Computed values

With PBE+D3(BJ), we obtain for a (11-20)-oriented slab of ordered Mg0.2Zn0.8S (about 8 Å thick (on the ordered crystal's own axes)) a theoretical band gap of 2.65 eV. Calculations on the (110) facet of RbAu in Pm-3m, #221 (17.8 Å film) with PBE yield a theoretical band gap of 0.74 eV. With PBE, we obtain for the (111) facet of antifluorite Mg2Sn (3.9 Å film) a theoretical band gap of 0.29 eV. When bulk Mg2Sn (C1, Fm-3m) is measured, the band gap is 0.33 eV. With HSE06, we obtain for the (11-20) facet of In3Ga2P2As3 in R3m, #160 (6.2 Å film) a theoretical band gap of 1.04 eV.